Calculated properties

compound  symmetry  functional  ΔE_f [eV per atom]
IRhSi  #129  optB86b-vdW  -0.39